Simulation summary

| Formula | Symmetry | Case | Functional | Remark | Energy of formation [eV per atom] |
|---|---|---|---|---|---|
| MoNi3 | No. 221 | - | r2SCAN | doubtful: it includes the strain energy of another functional's geometry | 0.12 |
| CdY3Al2 | P4/mmm | - | OFR2 | doubtful: it includes the strain energy of another functional's geometry | -0.43 |
| TiNbAl2 | No. 123 | 2 + 2 superlattice | r2SCAN | - | -0.41 |
| WFePt2 | P4/mmm | - | PET-OMat-S (machine-learned potential) | - | -0.21 |
| Co2Ni2In2BiSb | No. 6 | 1 + 1 superlattice | LAK | doubtful: it includes the strain energy of another functional's geometry | 0.27 |
| Mg3Cd3SeSTe4 | Cm | 1 + 1 superlattice | HSE06 | - | -0.90 |
| ordered CdS0.25Se0.25Te0.5 | No. 82 | - | PET-MAD-S 1.6+D3(BJ) (machine-learned potential) | - | -0.66 |
| In2N | No. 186 | - | r2SCAN | - | 0.20 |
| ordered CsSn0.5Ge0.5ClBr2 | No. 8 | 1 + 1 superlattice | r2SCAN | doubtful: it includes the strain energy of another functional's geometry | -1.47 |
| LaCoIn2Bi | No. 123 | - | LDA | - | -0.42 |
| Os4Al | I4/m | - | r2SCAN | - | 0.05 |
| Co2ZnSi | No. 123 | - | MS1 | doubtful: it includes the strain energy of another functional's geometry | -0.31 |